{"formula": "nickeline (nickel arsenide)", "xc": "DFT (r2SCAN)", "volumetric mass density [g/cc]": 7.88, "formation energy with respect to competing phases [meV atom⁻¹]": 7, "E_coh [eV/atom]": 4.04, "DOS at E_F [per eV per atom]": 0.46, "expt.": "density = 7.78 g/cm³ (nickeline, from specific gravity)"}
{"formula": "delta′-Ti2N", "sg": "I41/amd", "xc": "DFT (r2SCAN)", "volumetric mass density [g/cc]": 4.83, "formation energy with respect to competing phases [meV atom⁻¹]": 16, "E_coh [eV/atom]": 6.16, "DOS at E_F [per eV per atom]": 0.41, "expt.": "Ti2N (P42/mnm): density = 4.91 g/cm³ (X-ray density)"}
{"formula": "tetragonal CuAl₅S₈", "sg": "P4̄2m", "xc": "DFT (r2SCAN)", "volumetric mass density [g/cc]": 2.64, "formation energy with respect to competing phases [meV atom⁻¹]": 23, "E_coh [eV/atom]": 4.40, "expt.": "Cu0.5Al2.5S4 (alloy, spinel, Fd-3m): density = 3.06 g/cm³ (X-ray density)"}
{"formula": "PX-phase PTO", "xc": "DFT (r2SCAN)", "volumetric mass density [g/cc]": 6.84, "formation energy with respect to competing phases [meV atom⁻¹]": 5, "E_coh [eV/atom]": 5.74, "expt.": "PbTiO3 (tetragonal, P4mm): density = 7.999 g/cm³ (single crystal)"}
{"formula": "orthorhombic Ce₂Co₃Ga₅", "sg": "Ibam", "xc": "DFT (r2SCAN)", "volumetric mass density [g/cc]": 7.88, "formation energy with respect to competing phases [meV atom⁻¹]": 53, "E_coh [eV/atom]": 4.06, "DOS at E_F [per eV per atom]": 0.58}
{"formula": "luzonite Ga3AlAs4", "sg": "P-43m", "xc": "r2SCAN+rVV10", "volumetric mass density [g/cc]": 4.93, "formation energy with respect to competing phases [meV atom⁻¹]": 3, "E_coh [eV/atom]": 3.61}
{"formula": "monoclinic Sc₆CP₂", "sg": "P2₁/c", "xc": "DFT-PBEsol", "volumetric mass density [g/cc]": 3.54, "formation energy with respect to competing phases [meV atom⁻¹]": -9, "DOS at E_F [per eV per atom]": 0.81}
{"formula": "BiRuO4", "sg": "C2/c", "xc": "DFT (r2SCAN)", "volumetric mass density [g/cc]": 8.35, "formation energy with respect to competing phases [meV atom⁻¹]": -24, "E_coh [eV/atom]": 4.50}
{"formula": "Sr3ThSe7", "sg": "Imm2", "xc": "r2SCAN+rVV10", "volumetric mass density [g/cc]": 5.48, "formation energy with respect to competing phases [meV atom⁻¹]": 30, "E_coh [eV/atom]": 4.67}
{"formula": "B2CS", "sg": "I-42d", "xc": "r2SCAN+rVV10", "volumetric mass density [g/cc]": 3.10, "formation energy with respect to competing phases [meV atom⁻¹]": 51, "E_coh [eV/atom]": 6.10}
{"formula": "tetragonal cadmium diarsenide", "sg": "I4₁22", "xc": "r2SCAN+rVV10", "volumetric mass density [g/cc]": 5.84, "formation energy with respect to competing phases [meV atom⁻¹]": -26, "E_coh [eV/atom]": 2.61, "expt.": "density = 5.88 g/cm³ (tetragonal)"}
{"formula": "cubic NaPaO₃", "sg": "Pm3̄m", "xc": "DFT (r2SCAN)", "volumetric mass density [g/cc]": 6.18, "formation energy with respect to competing phases [meV atom⁻¹]": 95, "E_coh [eV/atom]": 6.42}
{"formula": "orthorhombic Ti₂AlGe₃", "sg": "Pmmn", "xc": "DFT (r2SCAN)", "volumetric mass density [g/cc]": 5.92, "formation energy with respect to competing phases [meV atom⁻¹]": 31, "E_coh [eV/atom]": 4.54, "DOS at E_F [per eV per atom]": 0.34}
{"formula": "Heusler Au₂MnAl", "xc": "DFT (r2SCAN)", "volumetric mass density [g/cc]": 12.25, "formation energy with respect to competing phases [meV atom⁻¹]": 16, "E_coh [eV/atom]": 3.78, "DOS at E_F [per eV per atom]": 0.36}
{"formula": "orthorhombic hafnium titanate", "sg": "P2₁2₁2", "xc": "DFT (r2SCAN)", "volumetric mass density [g/cc]": 7.15, "formation energy with respect to competing phases [meV atom⁻¹]": 44, "E_coh [eV/atom]": 7.25, "expt.": "HfTiO4 (Pbcn): density = 7.21 g/cm³"}
{"formula": "SrMg2P2", "sg": "P-3m1", "xc": "r2SCAN+rVV10", "volumetric mass density [g/cc]": 2.87, "formation energy with respect to competing phases [meV atom⁻¹]": -131, "E_coh [eV/atom]": 3.70}